Formula, Symmetry, System, observed, Method, Remark, Result
MgScIn₅HfO₁₂, #5, -, -, PBE, -, V/N 15.2 Å3/atom
SnGeSeS3, P1, -, -, PBEsol, -, avg. distance from Se to its 2 NNs 2.451 Å
TaNbN₂, #44, "(1 0 0) facet, 7.3 Å film", -, rev-vdW-DF2, -, electron work function 4.48 eV
PtPI, #156, "two-dimensional crystal, 1 layer", -, PBE+D3(BJ), -, mean nearest-neighbor separation 2.553 Å; thickness between the outermost atoms 3.101 Å; a-axis length 3.629 Å
Ga₂Cu, -, "(110) surface slab, about 10 Å thick, with In for the outermost Ga", -, PBEsol, -, average DOS within approximately ±0.2 eV of the Fermi level 0.345 states/eV per atom
β-GaN, -, "(1 1 0) facet, 7.9 Å film", GaN (P63mc): ionisation energy = 7.5 eV (p-type; sum of electron affinity and band gap), PBE, -, ionization potential (IP) 5.76 eV
HfZr, P-6m2, "neutral Hf vacancy, 36-atom cell", -, PBE, -, average DOS within approximately ±0.4 eV of the Fermi level 0.972 states/eV per atom
InGaPSb, #156, "(11-20) facet, 4.2 Å film", -, PBE, -, ionization potential (IP) 5.24 eV
CdTe, -, "(10-10) surface slab, about 12 Å thick, with Se for the outermost Te", -, SCAN, -, electron affinity (EA) 4.43 eV
Pt₂Ge, #157, "point defect V_Pt⁰ (11-fold site), 27-atom cell, Pt-rich", -, PBEsol, -, E_form 0.34 eV
1T-TaS₂, #164, "two-dimensional crystal, 1 layer", -, PBE+D3(BJ), -, average DOS within approximately ±0.2 eV of the Fermi level 0.496 states/eV per atom
PtO, P42/mmc, -, -, HSE06, -, calculated E_g^dir 0.996 eV
CdI2-type MgI₂, #164, -, "a = 4.14 Å (CdI2 type), density = 4.43 g/cm³ (hexagonal)", r2SCAN+D3(BJ), -, a-axis length 4.154 Å; lattice parameter c 6.903 Å; volumetric mass density 4.478 g/cm3; mean nearest-neighbor separation 2.920 Å; average interlayer spacing 6.903 Å
monoclinic HfO2, P21/c, "(001) surface, 7.9 Å film", HfO2 (phase not stated): electron affinity = 2.7 eV, r2SCAN, -, electron affinity (EA) 2.75 eV
W₂ReMoO₈, -, two-dimensional crystal, -, PBEsol, -, mean nearest-neighbor separation 2.028 Å; thickness between the outermost atoms 2.437 Å; a-axis length 5.674 Å; lattice parameter b 9.767 Å; avg. distance from Mo to its 6 NNs 2.046 Å; avg. distance from Re to its 6 NNs 2.035 Å
Sn2S3Se, Ima2, "Fe substituting for Sn (next to 5 S and 1 Se), 1 in 8", -, WC, -, calculated occupied-unoccupied gap 0.000 eV
YNi2B2C, I4/mmm, "(100) surface, 7.0 Å film", -, PBEsol, -, surface energy γ 2.46 J m-2
CaAl2Si2-type BaCd₂As₂, #164, -, -, PBE, -, V/N 28.3 Å3/atom
Na2Si2Se5, Cmcm, "neutral Si vacancy (site 1 of 2), 36-atom cell, from the pure elements", -, LAK, doubtful: it includes the strain energy of another functional's geometry, E_form 2.94 eV
WSnS2Se2, P3m1, "neutral S vacancy (next to 3 W), 24-atom cell", -, revPBE, -, average DOS within approximately ±0.4 eV of the Fermi level 0.342 states/eV per atom
HfZr5N6, C2/m, "(010) surface, 14.5 Å film", -, PBEsol, -, mean nearest-neighbor separation 2.209 Å; distance between the top and bottom atomic planes of the slab 12.67 Å; shortest interatomic contact 2.136 Å
La₂NCl₃, #72, "point defect Cl_N⁰, 24-atom cell", -, PBEsol, -, average nearest-neighbor outward relaxation at the defect site 0.450 Å; largest host-atom relaxation distance 0.620 Å
EuNi2As2, I4/mmm, "Cu substituting for Ni, 25% Cu", -, PBE, -, net μ_spin per cell 13.57 μ_B; maximum spin magnetic moment on a single atom 6.486 μ_B
AgAl, #6, "point defect Zn_Ag (site 3 of 4), under +1.5% of biaxial strain in the (001) plane, 25% Zn", -, PBEsol+D3(BJ), "doubtful: the k-mesh, or the interpolation on it, may be too coarse", average DOS within approximately ±0.4 eV of the Fermi level 0.344 states/eV per atom